{"formula": "Ti₂Mo₂SiB₆", "sg": "Cmmm", "xc": "GGA-PBEsol", "net spin moment [μB/atom]": 0.00}
{"formula": "Sr₃Cu₃Mn₂O₄S₃", "sg": "P2", "xc": "r2SCAN+U", "net spin moment [μB/atom]": 0.00}
{"formula": "ScZrNi", "sg": "P4/mbm", "xc": "r²SCAN", "remark": "the magnetic order is undecided", "net spin moment [μB/atom]": 0.26}
{"formula": "KMo₃Se₃", "sg": "P6₃/m", "xc": "r2SCAN+rVV10", "net spin moment [μB/atom]": 0.00}
{"formula": "Ti₃ZnO", "sg": "Cmcm", "xc": "r²SCAN", "net spin moment [μB/atom]": 0.00}
{"formula": "Mn₂GeTe", "sg": "Ima2", "xc": "r²SCAN", "net spin moment [μB/atom]": 0.00}
{"formula": "Ta5N6", "sg": "P63/mcm", "xc": "r²SCAN", "net spin moment [μB/atom]": 0.00}
{"formula": "SnS₂", "sg": "Imma", "xc": "r2SCAN+rVV10", "net spin moment [μB/atom]": 0.00}
{"formula": "K₂Ga₇Te", "sg": "R3̄m", "xc": "r2SCAN+rVV10", "net spin moment [μB/atom]": 0.00}
{"formula": "Be₃B₇N₇Te₃", "sg": "P1", "xc": "r²SCAN", "net spin moment [μB/atom]": 0.00}
{"formula": "AgMg₂₃Cd₇GaO₃₂", "sg": "Cm", "xc": "r2SCANh", "net spin moment [μB/atom]": 0.00}
{"formula": "PdAu₁₇Al₃₆", "sg": "P4/mmm", "xc": "r²SCAN", "net spin moment [μB/atom]": 0.00}